{"compound": "Ag2MnSiS4", "space_group": "I-42m", "system": "spins up-up-down", "method": "GGA-PBEsol", "max. atomic spin moment ms [Bohr magnetons]": 3.964, "relative total energy (ferromagnetic start = 0) [meV per Mn atom]": -12.76}
{"compound": "monoclinic C4H12Br4CuN2", "space_group": "C2/c, #15", "system": "at 3 gigapascals", "method": "PBEsol+D3(BJ)", "max. atomic spin moment ms [Bohr magnetons]": 0.411}